Simulation summary

Calculations on Mg3Si2GeP6 (space group No. 5) with HSE06 yield a calculated Eg^dir of 1.341 eV.
With HSE06, we obtain for Hg3Zn5S6Te2 (space group P3m1) (-0.5% uniaxial strain along [0001]) a calculated Eg^dir of 0.650 eV, an E_strained − E_unstrained of 0.173 meV/atom and a σ_uniaxial (tensile > 0) of -0.457 GPa.
With HSE06, we obtain for Cs2KSbF6 (space group No. 225) a calculated Eg^dir of 5.476 eV and a median optical transition energy of 13.42 eV.
With r2SCANh, we obtain for Rb2MgCdF6 (space group Fm-3m) (+2% biaxial strain in the (001) plane) a calculated Eg^dir of 6.783 eV.
With r²SCAN, we obtain for strontium hafnium selenide (space group No. 140) a calculated Eg^dir of 1.323 eV.
With HSE06, we obtain for Cs3RbNa2BiAs (space group No. 156) a calculated Eg^dir of 0.549 eV.
With rVV10, we obtain for C4H4TlI3N2 (space group No. 2) a calculated Eg^dir of 1.431 eV.
With HSE06, we obtain for CuC2N3 (space group Pnma) (+2% biaxial strain in the (001) plane, other dimensions held) (remark: doubtful: the cell isn't fully relaxed) a calculated Eg^dir of 4.789 eV, an E_strained − E_unstrained of 0.367 meV/atom and a half-trace of the in-plane stress tensor (compression negative) of 0.379 GPa.
With HSE06+D3(BJ), we obtain for Mo3S3SeTe2 (space group No. 8) a calculated Eg^dir of 1.312 eV.
Calculations on CsAgBr2Cl (space group I4/mmm) with r2SCAN0 (remark: doubtful) yield a calculated Eg^dir of 0.676 eV.
Calculations on Si7C (space group No. 25) (at the lattice parameters of Ge7C) with HSE06 yield a calculated Eg^dir of 0.520 eV.
Calculations on GeSe3 (space group No. 11) with HSE06 (remark: doubtful) yield a calculated Eg^dir of 0.433 eV.